[r2SCAN] Ca4Pd2Pt3Au3 [C2/m]: density = 10.98 g/cm³, energy above competing phases = 14 meV/atom, cohesive energy = 4.50 eV/atom, states at Fermi level = 0.37 per eV per atom